DFT results

monoclinic Al7InN8 (Cm, monoclinic), Co atom occupying an Al lattice site, chemically ordered alloy, 4b site, 4 N neighbors, mean bond length 1.89 Å; r2SCAN; number of singly occupied orbitals in the +2 charge state: 0.0; number of singly occupied orbitals in the 0 charge state: 4; number of singly occupied orbitals in the -1 charge state: 3; local magnetic moment on the Co atom in charge state 0, within its PAW sphere: 2.83 μB; local magnetic moment on the Co atom in charge state -1, within its PAW sphere: 2.48 μB
zinc monoxide, K atom occupying a Zn lattice site; r2SCAN; number of singly occupied orbitals in the 0 charge state: 1; number of singly occupied orbitals in the -1 charge state: 0.0
ferroelectric lithium metaniobate (R3c, rhombohedral), Ti atom occupying a Nb lattice site; r2SCAN; number of singly occupied orbitals in the +3 charge state: 0.0; number of singly occupied orbitals in the +2 charge state: 1; number of singly occupied orbitals in the +1 charge state: 0.0; number of singly occupied orbitals in the -1 charge state: 0.0
h-boron nitride, Cu atom occupying a B lattice site; r²SCAN+rVV10 (remark: the spin is unsure); number of singly occupied orbitals in the +1 charge state: 3; number of singly occupied orbitals in the 0 charge state: 2; number of singly occupied orbitals in the -1 charge state: 1; number of singly occupied orbitals in the -2 charge state: 0.0; local magnetic moment on the Cu atom in charge state +1, within its PAW sphere: 0.74 μB; local magnetic moment on the Cu atom in charge state 0, within its PAW sphere: 0.69 μB
GaAl7N8 (Cm), Sn on Ga's site, an ordered alloy; r2SCAN; number of singly occupied orbitals in the +1 charge state: 0.0; number of singly occupied orbitals in the 0 charge state: 1; number of singly occupied orbitals in the -1 charge state: 0.0
ZrO2 (Pca21), Re on Zr's site; r2SCAN (remark: the spin is unsure); number of singly occupied orbitals in the -3 charge state: 0.0; local magnetic moment on the Re atom in charge state +2, within its PAW sphere: 0.79 μB; local magnetic moment on the Re atom in charge state +1, within its PAW sphere: 1.61 μB; local magnetic moment on the Re atom in charge state 0, within its PAW sphere: 2.46 μB; local magnetic moment on the Re atom in charge state -1, within its PAW sphere: 1.77 μB; local magnetic moment on the Re atom in charge state -2, within its PAW sphere: 0.94 μB
monoclinic diarsenic triselenide (P21/c, monoclinic), Sn atom occupying an As lattice site, Wyckoff position 4e, coordinated by 3 Se at 2.42 Å on average; r²SCAN+rVV10; number of singly occupied orbitals in the +1 charge state: 0.0; number of singly occupied orbitals in the 0 charge state: 1; number of singly occupied orbitals in the -1 charge state: 0.0; local magnetic moment on the Sn atom in charge state 0, within its PAW sphere: 0.21 μB
CuAu-ordered AlGaAs2, Ru atom occupying an Al lattice site, chemically ordered alloy; r2SCAN (remark: the spin is unsure); number of singly occupied orbitals in the +1 charge state: 0.0; number of singly occupied orbitals in the 0 charge state: 1; number of singly occupied orbitals in the -2 charge state: 3; local magnetic moment on the Ru atom in charge state 0, within its PAW sphere: 0.56 μB; local magnetic moment on the Ru atom in charge state -2, within its PAW sphere: 1.70 μB
alpha-germanium(II) selenide, Ru atom occupying a Ge lattice site; r²SCAN+rVV10 (remark: the spin is unsure); number of singly occupied orbitals in the 0 charge state: 0.0; number of singly occupied orbitals in the -1 charge state: 1; local magnetic moment on the Ru atom in charge state -1, within its PAW sphere: 0.36 μB
zinc-blende BP (F-43m), interstitial Mg; r2SCAN (remark: a lower state may be missing); number of singly occupied orbitals in the +2 charge state: 0.0; number of singly occupied orbitals in the +1 charge state: 1; local magnetic moment on the Mg atom in charge state +1, within its PAW sphere: 0.01 μB
4H-carborundum, Be atom occupying a Si lattice site, at the 2b Wyckoff position with 4 C nearest neighbours, average distance 1.89 Å; r2SCAN (remark: a lower state may be missing); number of singly occupied orbitals in the -1 charge state: 1; number of singly occupied orbitals in the -2 charge state: 0.0
fluorite calcium difluoride, interstitial Ta atom; r2SCAN (remark: the spin is unsure; a lower state may be missing); number of singly occupied orbitals in the +5 charge state: 0.0; number of singly occupied orbitals in the +4 charge state: 1; number of singly occupied orbitals in the +3 charge state: 2; number of singly occupied orbitals in the +2 charge state: 1; number of singly occupied orbitals in the +1 charge state: 0.0; number of singly occupied orbitals in the 0 charge state: 3